DFT results

r2SCAN with semicore states gives an O atom (bonded to 4 In at 2.09 to 2.30 Å) in amorphous In-Ga-Zn oxide (In:Ga:Zn = 10:1:1) (defect-free, quenched sample 3) (remark: such values missed their lab check; a learned potential made the glass) a ¹⁷O quadrupole coupling constant (C_Q) of -2.79 MHz.